According to r2SCAN+rVV10, RbKPdAs in Ama2 has an arsenic 4s occupation number per atom of 1.7, an As 4s-band center vs. E_F (occupied states) of -10.07 eV, an arsenic 4p occupation number per atom of 4.3 and an As 4p-band center vs. E_F (occupied states) of -1.77 eV.